Calculated properties

r²SCAN run on Ti6Pt5Ga intermetallic (No. 12) finished: largest magnetic moment from the spin density integrated over an atomic sphere = 0.65 μB, energy of the most stable non-altermagnetic spin configuration with respect to the most stable altermagnetic one = -41 meV per magnetic atom